First-principles data

scission of surface-bound IrCl(CO)2 into surface-bound IrCl(CO) and CO on the Al/Ir termination of IrAl(110) by rev-vdW-DF2 (remark: this method missed its lab check; the barrier may be too low, as DFT didn't follow the whole path) -> activation barrier relative to the adsorbed reactant 0.12 eV
the reaction MoOCl4* + H* → MoOCl3* + HCl* on Mo(110) precovered with 10.7 H per nm², 1.12 nm² cell by optB88-vdW//rev-vdW-DF2 (remark: the same calculation in rev-vdW-DF2 missed its lab check on clean surfaces' barriers; an adsorbed state may be short-lived; it may split as it lands; the layer rearranges into a higher form than its reference, and a lower one may exist; only an estimate, as no saddle converged) -> E_act vs. separately adsorbed reactants 2.04 eV
isolated slab with 6 metal-atom layers built from bulk ferroelectric Pca21 Hf0.5Zr0.5O2 in the (001) orientation, polar axis along c, alternating Hf/Zr layers, uptake of 2 NH3 per 26 Å² on each face, face polarity labels taken from the as-cut slab by r2SCAN+rVV10 (remark: not checked against measurements; the film left that phase as it relaxed, and what it became depends on the search; sensitive to the arrangement of H; the k-mesh can miss a band edge) -> ionisation energy of the positively polarised face 3.79 eV, ionization energy of the negative polar surface 4.96 eV
the gas-phase dissociation W(OMe)⁺ → W + OCH3⁺ (rearranged) by ωB97M-V//ωB97X-D3(BJ) (remark: not checked against measurements; includes a large, rough spin-orbit shift; a ground state's spin is unsure) -> E_diss at 0 K 4.11 eV
gas-phase reaction P(OMe)3 + H2O → P(OH)(OMe)2 + MeOH by transition-state theory on ωB97M-V//PBE0-D3(BJ) (remark: not checked against measurements; the barrier from the reactants' complex may be much higher) -> base-10 logarithm of the per-molecule reaction rate in s⁻¹ at 200 °C and p(co-reactant) = 100 Pa -15.3, base-10 logarithm of the per-molecule reaction rate in s⁻¹ at 300 °C and p(co-reactant) = 100 Pa -12.3, base-10 logarithm of the per-molecule reaction rate in s⁻¹ at 400 °C and p(co-reactant) = 100 Pa -10.1
•Si≡N3 defect near the interface of Si3N4 on polar-face GaN, 5.1 Å into the amorphous Si3N4 from interface 2, the N face, (000-1), of GaN against Si3N4, total charge 0, reaction: Si• + NH3 → Si-NH2 + H by RPBE (remark: one path at one site in one model; the bonds that change differ from those named; the released atom ends up bonded, not free; a carrier stays in the bands, so the reacting atoms have another charge; not checked against measurements) -> energy barrier from the initial state to the transition state 0.60 eV, reverse energy barrier 0.58 eV, total-energy change from initial to final state 0.02 eV
reaction SiOF(OH)(g) + e⁻ → SiF(OH)⁺(g) + O⁻(g) + e⁻ by PBE0-D3(BJ)//ωB97X-D3(BJ) (remark: not checked against measurements) -> E_th (thermochemical, 0 K) 13.73 eV
decomposition of *RuH2(PF3)4 to *RuH2(PF3)3 and *PF3 on CO-modified Ru(0001) (CO coverage 5.7 nm⁻²), supercell area of 1.59 nm² by r2SCAN+rVV10//rev-vdW-DF2 (remark: the same calculation in rev-vdW-DF2 missed its lab check on clean surfaces' barriers; further bonds break past the saddle) -> activation barrier for the back reaction starting from separately adsorbed products 1.64 eV, apparent activation barrier, referenced to the gas-phase reactant -2.52 eV
gas-phase dissociation Ti(OMe)3(SMe) → Ti(OMe)2(SMe) + OCH3 by ωB97M-V//ωB97X-D3(BJ) (remark: not checked against measurements) -> bond strength (BDE, 0 K) 3.90 eV
reaction Co(tmeda)Cl* + AlH(CH3)2Cl* → Co(tmeda)(CH3)Cl* + AlH(CH3)Cl* on Al/Co-terminated CoAl(110), tmeda: tetramethylethylenediamine by harmonic transition-state theory on RPBE//rev-vdW-DF2 (remark: only an estimate, as no saddle converged) -> log10(k_f/s⁻¹) at 200 °C, per site at unit coverages -3.7, log10(k_f/s⁻¹) at 300 °C, per site at unit coverages -1.1, log10(k_f/s⁻¹) at 400 °C, per site at unit coverages 0.8, log₁₀(k_−1/s⁻¹), reverse step, per site with θ = 1 for each reacting adsorbate, T = 300 °C 3.2
wurtzite GaN, Sn hopping between interstitial positions, path: the lowest for long-range travel within one plane, charge +2 by hybrid DFT (HSE06) (remark: a rival form or path lies close; not checked against measurements) -> migration volume (positive if pressure raises the barrier) -0.6 Å³, strain derivative of the migration barrier for biaxial strain in the (001) plane (tensile positive) -92 meV/%, min. dE_m/dε over orientations (uniaxial stress ∥ [100], tensile ε > 0) -71 meV/%, max. dE_m/dε over orientations (uniaxial stress ∥ [100], tensile ε > 0) -11 meV/%
interstitial O in amorphous InGaZnO4, at a site where it rests at charge 0 as a peroxide ion, with O bonded to Ga at 1.95 Å, Ga at 2.16 Å, and O bonded to Zn at 1.99 Å, Ga at 2.03 Å by DFT (r2SCAN) (remark: a learned potential made the glass; not checked against measurements, and a related check on crystals missed; one site in one model; includes a lasting rearrangement of the glass) -> (2−/0) transition level above the valence band 1.12 eV
Si(001)-2×1 with all other surface sites capped by H, band of the twist of GeH2 bonded to two Si (mixed with the wag of GeH2 bonded to two Si; one mode per cell) at the reacting site before the step Cl* + H* → HCl(g) (with both atoms from the first of two neighbouring top atoms that aren't dimerised (SiH-Cl and GeH-H); each site atom also has an outer H), 2.4 nm² surface cell by rev-vdW-DF2 (remark: not checked against measurements) -> infrared intensity I_⊥ (per cell, field perpendicular to the surface plane) 0.0 km/mol
In-Ga-O in the amorphous phase (In:Ga at. ratio 2:1), Ga atom (bonded to 5 O; 2.55 Å from the defect) at interstitial H (charge +1; as a hydroxyl; nearest metals Ga at 2.4 Å, In at 2.4 Å, Ga at 2.6 Å, Ga at 2.6 Å and In at 2.8 Å) by LAK on r2SCAN geometries (remark: such values missed their lab check; a learned potential made the glass; includes a lasting rearrangement of the glass) -> ⁷¹Ga QCC (C_Q) -24.5 MHz
reconstructed fluorinated monoclinic HfO2(-111) surface bearing F, after replacement of 4.6 O atoms per nm² with 2 F each, removal of one surface atom as HfF4(g), 1.31 nm² supercell by rev-vdW-DF2//r2SCAN+rVV10 (remark: not checked against measurements; a rebuilt layer, which a real surface needn't reach; an upper bound) -> ΔE_rem (minimum over sites found, any ligands supplied by the surface) 2.34 eV
scission of CH3CCH* into CH3CC* and H* on the (011) face of PtSi terminated by Si (axes b < a < c) by rev-vdW-DF2 -> length of the breaking C-H bond in the transition state 1.40 Å, ν‡ (magnitude of the imaginary frequency, fixed slab) 1020 cm^-1, net QTAIM charge on the adsorbate in the transition state -0.60 e, ZPE correction to E_a,fwd -0.20 eV
product complex of the gas-phase reaction Hf(N(CH3)2)3Cp + SiH3OH → Hf(N(CH3)2)2(OSiH3)Cp + HN(CH3)2, singlet; second reactant: a molecular model of a lone silanol, in its smallest model; surface modeled: silica by ωB97X-D3(BJ) -> d(H–N) for the bond formed by the reaction 1.02 Å, Mayer bond index of the H-N bond that the reaction creates 0.94
an adlayer of CH3 on Al-terminated Al3Ti(110), 1.4 nm² cell by rev-vdW-DF2 (remark: the surface itself rearranges; at best metastable in rev-vdW-DF2; may be far too high, as forms that rebuild the surface were set aside) -> surface work function at 11.4 adsorbates/nm² 4.42 eV, average net Bader charge on each adsorbate at 11.4 nm^-2 -0.74 e, surface work function at 12.9 adsorbates/nm² 4.47 eV, average net Bader charge on each adsorbate at 12.9 nm^-2 -0.78 e, surface work function at 13.6 adsorbates/nm² 4.28 eV
N-substituted 3C-SiC (F-43m) at a doping level of 1.8×10²¹ atoms/cm³ (3.7% of C lattice positions), periodic dopants in the neutral charge state, lattice vectors of the r2SCAN-relaxed undoped host, spin-orbit effects omitted by TASK on r2SCAN geometries (remark: not checked against measurements) -> free electrons per dopant 1
oxidative addition reaction RhCl(PF3) + H2 → RhH2Cl(PF3) in the gas phase by PBE0-D3(BJ) on a saddle from the learned potential OrbMol-v2 (remark: not checked against measurements; DFT didn't confirm this saddle) -> electronic energy of the transition structure in step 2 of the 2-step singlet mechanism referenced to the isolated reactants -95.2 kJ mol⁻¹
hydroxylated monoclinic ZrO2(-111), with 4.5 bridging OH per nm², reaction O-H* + MoO2Cl2 → O-MoO2Cl* + HCl at a full inhibitor layer of trimethoxy(propyl)silane (bound by Si(nPr)(OMe)3 + H* → SiC5H13O2* + CH4O; 2.3 per nm²), 1.33 nm² cell, gas at 10 Pa by transition-state theory on HSE06-D3(BJ)//r2SCAN+rVV10 (remark: not checked against measurements; no saddle was found; other bonds change too; the products lie above the transition state; with estimated vibrations) -> log10 of the site-normalised net rate (s⁻¹) at 250 °C, parallel reactions not considered -4.9, log10 of the site-normalised net rate (s⁻¹) at 400 °C, parallel reactions not considered -3.8, log10 of the site-normalised net rate (s⁻¹) at 550 °C, parallel reactions not considered -3.1
amorphous InGaZnO_x (In/Ga/Zn molar ratio 2/3/1), O atom (of a hydroxyl; neighbours Ga at 1.86 Å (which has 4 O), Ga at 2.18 Å (5 O); H at 0.990 Å; 0.99 Å from the defect) at interstitial H (charge -1; as a hydroxyl; nearest metals Ga at 2.5 Å, Ga at 2.6 Å, Ga at 2.6 Å, In at 2.9 Å and In at 2.9 Å) by DFT (r2SCAN) (remark: not checked against measurements; a learned potential made the glass; it may ionize in a larger cell; metals trap two of the electrons, and in HSE06 such forms are almost never as stable as charge +1; without the cell's charged background, about 0.2 eV higher per unit of positive charge; with the core hole its sign may differ) -> O 1s BE shift (initial state only) vs. mean O BE of the defect-free film 0.29 eV, initial-state ΔBE(O 1s) vs. the same atom without the defect 0.26 eV
thermal ALD of CoSi2 on Si-terminated CoSi2(111) from Co(acac)3, then Si2Cl6, then H2, doses: 10 Pa for 2 s then 100 Pa for 10 s then 100 Pa for 10 s, with 5 s purges, acac: acetylacetonate by a mean-field microkinetic model on rev-vdW-DF2 (worse than guessing on published processes) (remark: this model missed its lab check; growth from the precursor alone may be false; the model has no sink for the precursor's carbon, so any that stays limits growth; no growth of CoSi2; that may be false, as this functional puts deposition too far uphill; not yet steady) -> net Co GPC at 400 °C 0.11 atoms/nm², net Si GPC at 400 °C 0.11 atoms/nm²
beta-Ga2O3 (space group C2/m), Li at an interstitial site (Li_i), net charge +1 e by hybrid DFT (HSE06) -> on-site force constant of Li along the softest direction 3.2 eV/Å², Li self-force constant in the principal direction of intermediate stiffness 5.8 eV/Å², on-site IFC of Li (stiffest axis) 16.4 eV/Å²